According to r2SCAN+rVV10, initially bare α-MoO3(010), after replacing 5.4 O per nm² by S (1.29 nm² slab cell) (remark: the slab may be too thin) has a ⟨q_Bader⟩, added S, CN_Mo = 1 of -0.41 e and an average S-Mo distance for added S with 1 bonded Mo neighbors of 2.111 Å.
At the G0W0@ωB97X-D3(BJ)//ωB97X-D3(BJ) level, gaseous GaMe2(OPh) (name: dimethyl(phenoxo)gallium) shows a negative of the energy of occupied level 1 relative to vacuum, counted from the highest, degenerate levels grouped of 8.1 eV.
According to PBEsol ΔSCF on r2SCAN+rVV10 geometries, a Ti atom (in C11H18OTi; bonded to O and 5 C, and to 2 O of the surface) of the adsorbed product of the step O-H* + O-Ti(C5Me5)(OMe)2* → (O)2Ti(C5Me5)(OMe)* + MeOH (earlier: Ti(C5Me5)(OMe)3 binds at O-H and loses OMe as MeOH) on hydroxyl-covered anatase TiO2(001) with a terminal OH density of 4.7 × 10¹⁴ cm⁻² (adsorbate coverage of 0.78 per nm²) (remark: not checked against measurements; the real surface's full reconstruction is left out; the product may have lower forms; less sure for a transition metal in a compound) has a core-level Ti 2p3/2 binding-energy shift (relative to Ti bonded to 3 O and 5 C in gaseous Ti(C5Me5)(OMe)3) of 0.72 eV.
At the r2SCAN on r2SCAN+rVV10 geometries level, a Cl atom (in AlClHO; bonded to Al; accepting an H bond from O) of the adsorbed product of the step O-AlMeCl* + H2O → O-AlCl(OH)* + CH4 (earlier: AlMe2Cl monomer binds at O-H and loses Me as CH4) on hydroxylated hexagonal La2O3(0001), with 10.0 OH per nm² (coverage 0.83 per nm²) (remark: one of several forms of this termination; the surface is metastable, as it has a lower form; the product may have lower forms; a little less sure, as it converged slowly) shows a Q_Bader of Cl (final state, incl. core-hole charge) of 0.00 e and a core-hole-induced increase in the adsorbate's Bader electron count (overestimates CT) of 0.13.
At the r2SCAN+rVV10 level, the etch step (*O)2SiCl2 + HCl(g) → (*O)SiCl3 + *OH (HCl breaking the Si-O back bond; once the site has reacted with 1 HCl) on Cl/α-cristobalite SiO2(101) at a coverage of 4.9 nm⁻² (A_cell = 1.63 nm²) (remark: so low a frequency is only rough) shows a lower bound on the magnitude of the TS imaginary frequency of 113 1/cm.
According to ωB97X-D3(BJ), the intermediate complex on the reactant side of the transition state for the gas-phase insertion Nb(CH3)3Cl2 + SiF2 → Nb(SiF2CH3)(CH3)2Cl2 (in the singlet electronic state) has a Nb-C internuclear distance for the bond broken in going from reactants to products of 2.13 Å, a Nb–C Mayer BO (bond cleaved in the reaction) of 1.15, a distance between the Nb and Si atoms that become bonded in the reaction of 3.87 Å, a Mayer bond order (MBO) of the Nb–Si bond created during the reaction of 0.05, a distance between the Si and C atoms that become bonded in the reaction of 3.80 Å and a Mayer bond order (MBO) of the Si–C bond created during the reaction of 0.00.
According to TASK, a Si vacancy near the interface of SiO2 on 4H-SiC(1-100) (0.2 Å into the 4H-SiC from interface 2, at a site bonded to 3 C + 1 O) (remark: one site in one model; one charge is only metastable; the same calculation in HSE06 missed its lab check) has a -3/-4 trap level above the valence band edge of 4H-SiC of 3.37 eV.
According to RPBE//rev-vdW-DF2, Mo(acac)3 adsorbed on Zn-precovered Mo(110) (14.3 Zn/nm²) (1.75 nm² cell, acac: acetylacetonate) (remark: the same calculation in rev-vdW-DF2 missed its lab check on clean surfaces) has an adsorption energy (negative values indicate binding) of 0.75 eV.
According to HSE06 + a hydrogenic model with r2SCAN's band mass, Te on Sb's site in Al8SbAs7 in F-43m (an ordered alloy) (remark: this method missed its lab check) has a (0/1+) CTL above the VBM of 1.63 eV and a (0/1+) CTL below the CBM of 0.03 eV.
According to HSE06-D3(BJ) on r2SCAN+rVV10 geometries, a bilayer of GaSe-type Ga2SeTe (Se-Ga-Ga-Te from the bottom) in AbbA BaaB stacking (stacking written from the bottom layer up, anion sites capitalized) (remark: not checked against measurements) has an electrostatic potential jump from the vacuum below to the vacuum above of 660.4 mV.
According to RPBE at r2SCAN's lattice, the S–vacancy complex (S(O)–V(Zn)) in B4 ZnO (charge 0, Cs symmetry, local vibrational mode: the highest of 4 found about its light atoms, mainly a stretch of O-S) (remark: its lab check passed, but had no case like this; may lie within the host's longitudinal optical band) has a harmonic vibrational frequency of 568 1/cm.
At the LAK on r2SCAN geometries level, an In atom (bonded to 6 O; 3.92 Å from the defect) at an O vacancy (charge +2; the missing O was bonded to 2 In and 2 Zn; nearest metals In at 2.3 Å, In at 2.5 Å, Zn at 2.5 Å, Zn at 2.7 Å and Zn at 2.8 Å) in amorphous multicomponent oxide with In, Ga and Zn cations in a mole ratio of 5:1:3 (remark: such values missed their lab check, which had only other elements; a learned potential made the glass; includes a lasting rearrangement of the glass) shows a ¹¹⁵In quadrupolar coupling constant C_Q of -250 MHz.
At the harmonic transition-state theory on optB88-vdW//rev-vdW-DF2 level, H transfer to the surface (Si2H6* → SiH3SiH2* + H*) on the Si-terminated NbSi2(10-12) slab with a preadsorbed Br layer of 6.5 atoms nm⁻² (slab cell with a surface area of 1.53 nm²) (remark: the same calculation in rev-vdW-DF2 missed its lab check on clean surfaces' barriers; the surface itself rearranges; the layer rearranges into a higher form than its reference, and a lower one may exist; an adsorbed state may be short-lived; the saddle has no imaginary mode on a rigid slab; DFT didn't follow the whole path) shows a log₁₀(k_−1/s⁻¹), reverse step, per site with θ = 1 for each reacting adsorbate, T = 300 °C of 4.7.
At the PBEsol level, amorphous Ir36Ta54N10 (melt-quenched) (remark: not fully relaxed; a learned potential made the glass) shows a min. N–N NN distance of 2.37 Å, a minimum N–Ir nearest-neighbour separation of 2.04 Å, a minimum N–Ta nearest-neighbour separation of 1.98 Å, a min. Ir–Ir NN distance of 2.53 Å, a minimum Ir–Ta nearest-neighbour separation of 2.43 Å and a min. Ta–Ta NN distance of 2.66 Å.
According to RPBE//rev-vdW-DF2, H2* → 2 H* on Rh(211) with 2.2 nm⁻² of preadsorbed MeCp (slab cell with a surface area of 1.78 nm²) (remark: an adsorbed state may be short-lived; it may split as it lands; no saddle, as the path falls straight to the products) has a maximum energy along the proposed reaction path, relative to the adsorbed reactant of 0.14 eV.
At the optB86b-vdW on r2SCAN geometries level, a Na-for-Rh substitution (Na(Rh)) in RhSi in Pnma, orthorhombic (remark: not checked against measurements) shows a solution energy of Na relative to bulk Na and bulk Rh of 3.42 eV.